DFT results

In the lab, NiO (Fm-3m) shows a shear modulus of 84 GPa (298 K, fully dense) and a Young's modulus of 220 GPa (298 K, fully dense). Calculations on rocksalt NiO with r²SCAN yield an elastic shear modulus of 101 GPa and a Young's modulus of 262 GPa.
With r²SCAN, we obtain for AgBI₄ (I4̄) an elastic shear modulus of 6 GPa and a Young's modulus of 14 GPa.
In the lab, Ti2O3 (R-3c) shows a shear modulus of 94.5 GPa. Calculations on Ti₂O₃ (Ia3̄) with r²SCAN yield an elastic shear modulus of 64 GPa and a Young's modulus of 173 GPa.
With r²SCAN, we obtain for Zr₄PtB₆ (Cmmm) an elastic shear modulus of 170.3 GPa and a Young's modulus of 408 GPa.
With r²SCAN, we obtain for TiTcO₄ (I4₁md) an elastic shear modulus of 101 GPa and a Young's modulus of 266 GPa.
With r²SCAN, we obtain for MnInO₃ (P6₃cm) an elastic shear modulus of 70 GPa and a Young's modulus of 186 GPa.
With r2SCAN+rVV10, we obtain for ZnIn2P2Te (Pmn21) an elastic shear modulus of 31 GPa and a Young's modulus of 79 GPa.
With r²SCAN, we obtain for RhPdSn (Pnma) an elastic shear modulus of 43 GPa and a Young's modulus of 119 GPa.
Calculations on Mn₆MoReN₈ (F4̄3m) with r²SCAN yield an elastic shear modulus of 48 GPa and a Young's modulus of 127 GPa.
With r2SCAN+U+rVV10, we obtain for Zn₂VO(PO₄)₂ (I4cm) an elastic shear modulus of 24 GPa and a Young's modulus of 64 GPa.
With r²SCAN, we obtain for Fe₂Ni₄N (Cmmm) an elastic shear modulus of 65 GPa and a Young's modulus of 176 GPa.
Calculations on CaIn₂Sb₂ (R3̄m) with r2SCAN+rVV10 yield an elastic shear modulus of 24 GPa and a Young's modulus of 61 GPa.
With GGA-PBEsol, we obtain for Zr₂Fe₃Al (P6₃/mmc) an elastic shear modulus of 83 GPa and a Young's modulus of 213 GPa.
With r²SCAN, we obtain for Ba₅Nb₅O₁₄ (P2/m) an elastic shear modulus of 90 GPa and a Young's modulus of 227 GPa.
Calculations on B₃O₃N (P6₃/mmc) with r²SCAN yield an elastic shear modulus of 63 GPa and a Young's modulus of 156 GPa.
With r²SCAN, we obtain for GeI₂ (Fd3̄m) an elastic shear modulus of 9 GPa and a Young's modulus of 23 GPa.
Calculations on ReSi₁₈N₃₀H₁₁ (P1) with r²SCAN yield an elastic shear modulus of 84 GPa and a Young's modulus of 202 GPa.
Calculations on FeV₂N₃ (P6̄m2) with GGA-PBEsol yield an elastic shear modulus of 196 GPa and a Young's modulus of 484 GPa.
With r2SCAN+rVV10, we obtain for SrCa₃Pb₂Sn₂Po₆Te₂ (Fmmm) an elastic shear modulus of 23 GPa and a Young's modulus of 58 GPa.
With r²SCAN, we obtain for Re₂Ru₃Os₂Ir₅ (Pm) an elastic shear modulus of 223 GPa and a Young's modulus of 561 GPa.
Calculations on InWN3 (P21) with r²SCAN yield an elastic shear modulus of 28 GPa and a Young's modulus of 73 GPa.
With r²SCAN, we obtain for Hf₂Os₆B (Fm3̄m) an elastic shear modulus of 126 GPa and a Young's modulus of 333 GPa.
With r²SCAN, we obtain for Y₁₂FeCo₄Pb (Immm) an elastic shear modulus of 32 GPa and a Young's modulus of 81 GPa.
With r2SCAN+rVV10, we obtain for InSn₂Sb (Pmmn) an elastic shear modulus of 23 GPa and a Young's modulus of 59 GPa.